Li3RhH4 [Cmcm]
functional: r2SCAN
magnetization M: 0.00 Bohr magnetons per atom